DFT results

WC run on Al3Sn (I4/mmm) finished: density of states within about 0.4 eV of the Fermi level = 0.474 states/eV per atom
PBEsol run on NbWCN (Pmma) finished: density of states within about 0.4 eV of the Fermi level = 0.251 states/eV per atom